Computed values

| formula | symmetry | case | theory | E_vac − EF [eV] |
|---|---|---|---|---|
| SrRhGa₄ (001) surface | No. 51 | - | r²SCAN | 2.88 |
| MgRuAl₂ (111) surface | No. 225 | - | r²SCAN | 3.45 |
| Co₂NbAl (10-13) surface | No. 194 | - | r²SCAN | 4.30 |
| Hf3N | P6322 | (20-21) surface | r²SCAN | 3.17 |
| BaHfTe2 | P63/mmc | (10-10) surface | r²SCAN+rVV10 | 2.89 |
| Ir₅Si₄ (201) surface | No. 83 | - | r²SCAN | 4.91 |
| HfNiAl | Imma | (121) surface, no spin | r²SCAN | 4.11 |
| TiInB (0001) surface | No. 164 | - | r²SCAN | 4.16 |
| CsCl-type HfOs (100) surface | - | - | r²SCAN | 3.33 |
| Nb4SiC3 | P63/mmc | (10-10) surface | r²SCAN | 3.79 |
| Ta6CN2 | P-31m | (11-21) surface | r²SCAN | 4.30 |
| TmPtAs (0001) surface | No. 187 | - | r²SCAN | 2.39 |
| Ti₂Ga₂O (01-15) surface | No. 166 | - | r²SCAN | 3.57 |
| Pd₄Al (121) surface | No. 87 | - | r²SCAN | 4.91 |
| Ni₈In₃GaTaTe₈ (10-12) surface | No. 194 | nonmagnetic calculation | r²SCAN+rVV10 | 4.71 |
| Ac₃SiS₂ (100) surface | No. 51 | - | r²SCAN | 2.46 |
| Sb5Se5S2 | C2/m | (101) surface | r²SCAN+rVV10 | 4.63 |
| ScPtGa₂ (010) surface | No. 63 | - | r²SCAN | 3.79 |
| LaNi3 | R-3m | (01-15) surface | r²SCAN+rVV10 | 2.99 |
| MoB (102) surface | No. 62 | - | r²SCAN | 4.51 |
| TiVAl2 | I4/mmm | (213) surface | r²SCAN | 4.05 |
| Cu₃Al₄O₈ (10-1) surface | No. 14 | - | r²SCAN+U | 6.04 |
| AcCuSb₂ (103) surface | No. 139 | - | GGA-PBEsol | 3.49 |
| Ac₂IrN₃ (001) surface | No. 71 | - | r²SCAN+rVV10 | 2.43 |
| Mn₂Co₂Ni₂SnGe (01-18) surface | No. 166 | - | r²SCAN | 4.50 |
| In3Hf6N4 | R3m | (0001) surface | r²SCAN | 3.96 |
| Mn₂P (112) surface | No. 62 | - | r²SCAN | 4.05 |
| LuPt₅Si (001) surface | No. 123 | - | r²SCAN | 5.14 |
| Ni2In-type MnPtGa (0001) surface | - | - | r²SCAN | 3.76 |
| AuIn2 | Fm-3m | (111) surface | r²SCAN | 4.12 |
| Ni₂Mn₂Th₅N₉ (001) surface | No. 71 | - | r²SCAN+rVV10 | 2.14 |
| ErPt3Ga2 | P63/mmc | (0001) surface | r²SCAN | 4.71 |